DFT results

La2TiRh4Si3 (space group C222), Ge at the Si position (5-fold site), substituted fraction x = 1/9
functional: DFT-PBEsol
density of states N(E) averaged over approximately EF ± 0.4 eV: 0.686 states/eV per atom

pyrochlore Ca2Nb2O7, Sn at the Nb position, substituted fraction x = 1/8
functional: B3LYP
calculated largest energy gap near the Fermi level: 3.045 eV
calculated energy gap between occupied and unoccupied states: 0.000 eV
net μ_spin per cell: 1 Bohr magnetons
maximum spin magnetic moment on a single atom: 0.242 Bohr magnetons
experiment: undoped Ca2Nb2O7 (phase not stated): band gap 4.3 eV (powder)

TiVC (space group I-4m2), (100) surface, 4.1 Å film
functional: r2SCAN+rVV10
remark: doubtful: the gap is so narrow that the bands may be crossed or inverted
calculated minimum direct energy gap: 0.163 eV

MoPt5Cu4 (space group P4/mmm)
functional: DFT-PBEsol
elastic modulus C33: 274.1 GPa
elastic modulus C44: 119.8 GPa
Voigt-Reuss-Hill Poisson ratio ν_VRH: 0.329
longitudinal wave speed cL in a polycrystal: 4.699 km s⁻¹
transverse sound velocity vt of the polycrystalline aggregate: 2.372 km s⁻¹
elastic Debye temperature θD: 331.8 K